Simulation summary

When bromine replacing selenium (site 3 of 3) in trigonal MgCd3Se3Te (space group No. 156) (on 1 of 12 sublattice sites) is calculated with PET-OMAD-S (machine-learned potential), the ΔE_sub is 0.22 eV. We ran WC on tellurium replacing sulfur (next to 3 Sn) in a sheet of TaSn2S4Se2 (on 1 of 12 sublattice sites) (remark: doubtful: it includes the strain energy of another functional's geometry) and found that its ΔE_sub is 0.67 eV. We ran HSE06 on copper replacing zinc in rhombohedral La2Rh3Zn (space group No. 166) (on 1 of 4 sublattice sites) and found that its ΔE_sub is 0.81 eV. When Sn substituting for Cr (site 1 of 2) in Cr3C2 (space group Cmcm) (1 in 18) is calculated with OFR2 (remark: doubtful: it includes the strain energy of another functional's geometry), the ΔE_sub is 5.00 eV. When Re substituting for W (site 2 of 2) in TaW3Mo4 (space group Pmmm) (1 in 12) is calculated with r2SCAN, the ΔE_sub is 0.00 eV. We ran vdW-DF3-opt1 on rhodium replacing zirconium in rock-salt ZrC (space group No. 225) (on 1 of 16 sublattice sites) and found that its ΔE_sub is 4.50 eV. We ran PBEsol on sulfur replacing tellurium in tetragonal Rb4HfTe4 (space group No. 121) (on 1 of 16 sublattice sites) and found that its ΔE_sub is -0.78 eV. When iron replacing titanium (12-fold site) in tetragonal Ti5Se4 (space group No. 87) (on 1 of 15 sublattice sites) is calculated with r2SCAN+rVV10, the ΔE_sub is 0.82 eV. We ran LDA on Bi substituting for Zn (site 1 of 3) in MgCdZn6S8 (space group P-42m) (1 in 12) (remark: doubtful: it includes the strain energy of another functional's geometry) and found that its ΔE_sub is 3.25 eV. We ran LDA on Sc substituting for Ta (site 1 of 2) in SrTa4O11 (space group P6322) (1 in 8) (remark: doubtful: it includes the strain energy of another functional's geometry) and found that its ΔE_sub is 4.38 eV. When germanium replacing silicon in orthorhombic Cu2FeSiS4 (space group No. 31) (on 1 of 4 sublattice sites) is calculated with HSE06 (remark: doubtful: it includes the strain energy of another functional's geometry), the ΔE_sub is 0.97 eV. When sulfur replacing phosphorus in orthorhombic Ag2PO4 (space group No. 70) (on 1 of 6 sublattice sites) is calculated with AM05 (remark: doubtful: it includes the strain energy of another functional's geometry), the ΔE_sub is 2.47 eV. We ran r2SCAN+SOC on Ti substituting for Al in beta1-Cu3Al (space group Fm-3m) (1 in 8) (remark: doubtful) and found that its ΔE_sub is 1.05 eV. We ran optB88-vdW on calcium replacing lanthanum in monoclinic La2AgF8 (space group No. 12) (on 1 of 6 sublattice sites) and found that its ΔE_sub is 3.61 eV. We ran OFR2 on strontium replacing barium (site 1 of 2) in rhombohedral Ba3W2O9 (space group No. 166) (on 1 of 12 sublattice sites) (remark: doubtful: it includes the strain energy of another functional's geometry) and found that its ΔE_sub is 0.07 eV. We ran N12 on fluorine replacing oxygen (site 4 of 8) in monoclinic Ca3LaTi4O12 (space group No. 6) (on 1 of 24 sublattice sites) (remark: doubtful: it includes the strain energy of another functional's geometry) and found that its ΔE_sub is 0.01 eV.